Calculated properties

r2SCAN predicts that monoclinic silver(I) carbonate (100) (2 O termination above 2 Ag) has an average surface stress (fxx + fyy)/2 (positive in tension) of -0.2 N/m.
r2SCAN predicts that a (10-11)-oriented surface of calcium zirconium oxide (CaZrO3) [R-3c, No. 167] (CaO termination above O, from the bulk band edges) has an electron affinity of 1.82 eV.
r2SCAN with HSE06 band edges gives In on Au's site in AuInS [P21/c] a zero-phonon line for hole capture in charge state +1 of 0.93 eV, an E_rel (h⁺ capture at q = +1) of 0.24 eV, a mean phonon energy ħω for hole capture at q = +1 of 16 meV, a lower-bound estimate of the Huang–Rhys parameter S for hole trapping in charge state +1 of 15.3, a classical activation energy for non-radiative capture of a hole by the defect with charge +1 of 0.49 eV and an emission maximum assuming radiative hole capture by a center of charge +1 of 0.69 eV.
r2SCAN gives Pr6N3S4Br (102) [Pnma, No. 62] (S termination above 2 Pr) a vertical relaxation of surface sulfur (negative towards the centre of the slab) of 0.07 Å.
r2SCAN predicts that a random alloy of Cu2Cd0.25Mn0.75SiSe4 [Pmn21] has an average volume per atom of 21.9 Å³/atom.
r2SCAN predicts that the (2-1-12) surface of Zr6CN [P-31c] (ending in half a plane of C over 2 Zr) has an average surface stress (fxx + fyy)/2 (positive in tension) of 1.1 N/m.
r2SCAN with HSE06 band edges gives a F substitutional on Te (FTe) in ordered BeTe0.6Se0.4 [I-4m2, No. 119] (4f position, fractional coordinates 0, 0.5, 0.64) a zero-phonon line for hole capture in charge state 0 of 1.78 eV, an E_rel (h⁺ capture at q = 0) of 0.64 eV, a mean phonon energy ħω for hole capture at q = 0 of 40 meV, a lower-bound estimate of the Huang–Rhys parameter S for hole trapping in charge state 0 of 16.2, a classical activation energy for non-radiative capture of a hole by the defect with charge 0 of 0.51 eV and an emission maximum assuming radiative hole capture by a center of charge 0 of 1.14 eV.
r2SCAN+U predicts that Sr2VO(AsO4)2 (10-1) [Cc, No. 9] (O termination above O and O, from the bulk band edges) has an electron affinity of 4.22 eV.